{"compound": "Cd3Sm", "space_group": "Pm-3m", "method": "isotropic Eliashberg theory in r2SCAN", "superconducting temperature by isotropic Eliashberg theory in r2SCAN [K]": 3.9}
{"compound": "LaHF2", "space_group": "Fm-3m", "system": "spin polarisation off", "method": "PBE", "calculated least direct gap [eV]": 2.78}